First-principles data

[HSE06 on r²SCAN geometries] amorphous InGaZnO4 of low density (5.24 g/cm³), O atom (bonded to 1 In and 2 Zn; to 2 In and 1 Zn without the defect; 2.63 Å from the defect) at an O vacancy with one H 2.3 Å away (charge +1; as H on metal; the missing O was bonded to 1 In, 1 Ga and 1 Zn; the metals nearest to the vacant site are In at 2.1 Å, Zn at 2.4 Å, Ga at 3.3 Å, In at 3.5 Å and Zn at 3.7 Å) (remark: such values missed their lab check; a learned potential made the glass; includes a lasting rearrangement of the glass; the sign means little, as η is near 1): ¹⁷O quadrupole coupling constant (C_Q) = 4.40 MHz
[HSE06 on r²SCAN geometries] a-In–Ga–Zn–O with cation ratio In:Ga:Zn = 1:4:1, O atom (bonded to 3 Ga; 3.25 Å from the defect) at interstitial H (charge +1; as a hydroxyl; nearest metals Ga at 2.5 Å, Ga at 2.6 Å, Ga at 2.6 Å, Ga at 3.1 Å and Ga at 3.2 Å) (remark: such values missed their lab check; a learned potential made the glass): ¹⁷O quadrupole coupling constant (C_Q) = 6.46 MHz
[DFT-r2SCAN] a-In–Ga–Zn–O with cation ratio In:Ga:Zn = 2:1:1, O atom (bonded to 3 In and 1 Zn at 2.04 to 2.22 Å), quenched structure 8, no defects (remark: such values missed their lab check; a learned potential made the glass): ¹⁷O quadrupole coupling constant (C_Q) = 1.94 MHz, EFG asymmetry parameter η = 0.49
[DFT-r2SCAN] a-In–Ga–Zn–O with cation ratio In:Ga:Zn = 3:2:1, O atom (bonded to 1 In, 1 Ga and 1 Zn; 2.96 Å from the defect) at an O vacancy (charge +2; the missing O was bonded to 3 In; nearest metals In at 2.0 Å, In at 2.3 Å, In at 2.4 Å, Ga at 3.1 Å and Ga at 3.4 Å) (remark: such values missed their lab check; a learned potential made the glass): ¹⁷O quadrupole coupling constant (C_Q) = 5.24 MHz, EFG asymmetry parameter η = 0.25
[LAK on r²SCAN geometries] amorphous In-Ga oxide (In:Ga = 1:5), O atom (bonded to 3 Ga; 2.64 Å from the defect) at an O vacancy holding one H (charge -1; as H on metal; the missing O was bonded to 3 Ga; nearest metals Ga at 1.4 Å, Ga at 1.9 Å, Ga at 2.0 Å, Ga at 3.2 Å and Ga at 3.5 Å) (remark: such values missed their lab check; a learned potential made the glass; metals trap two of the electrons, and in HSE06 such forms are almost never as stable as charge +1): ¹⁷O quadrupole coupling constant (C_Q) = 4.83 MHz
[HSE06 on r²SCAN geometries] non-crystalline In-Ga oxide of metal composition In:Ga = 2:1, O atom (bonded to 3 In and 1 Ga; 2.64 Å from the defect) at an O vacancy holding two H (charge +2; as one H on metal and a hydroxyl; the missing O was bonded to 1 In and 2 Ga; nearest metals Ga at 2.0 Å, Ga at 2.1 Å, In at 2.4 Å, In at 3.0 Å and Ga at 3.7 Å) (remark: such values missed their lab check; a learned potential made the glass; the sign means little, as η is near 1): ¹⁷O quadrupole coupling constant (C_Q) = 1.81 MHz
[DFT-r2SCAN] amorphous In-Zn oxide (In:Zn = 1:2), O atom (bonded to 2 In and 3 Zn; 3.89 Å from the defect) at interstitial H (charge -1; as a hydroxyl; nearest metals Zn at 2.7 Å, In at 2.7 Å, Zn at 2.8 Å, Zn at 3.1 Å and Zn at 3.1 Å) (remark: such values missed their lab check; a learned potential made the glass; it may ionize in a larger cell; metals trap two of the electrons, and in HSE06 such forms are almost never as stable as charge +1; includes a lasting rearrangement of the glass): ¹⁷O quadrupole coupling constant (C_Q) = -2.25 MHz, EFG asymmetry parameter η = 0.88
[LAK on r²SCAN geometries] amorphous In-Zn oxide (In:Zn = 2:1), O atom (bonded to 2 In and 2 Zn; 2.83 Å from the defect) at an O vacancy with one H 3.8 Å away (charge -1; as H on metal; the missing O was bonded to 3 In and 1 Zn; the metals nearest to the vacant site are Zn at 1.8 Å, In at 1.8 Å, In at 2.2 Å, Zn at 2.9 Å and In at 3.2 Å) (remark: such values missed their lab check; a learned potential made the glass; it may ionize in a larger cell; metals trap two of the electrons, and in HSE06 such forms are almost never as stable as charge +1): ¹⁷O quadrupole coupling constant (C_Q) = -3.08 MHz